Computed values

ordered Mg₃Al₀.₅Ga₀.₅ (P4/mmm) was studied in DFT-HSE06, where its calculated band gap equals 0.0 eV.
AgCu₂Ti (P4mm) was studied in DFT-PBEsol, where its compression modulus equals 140 GPa.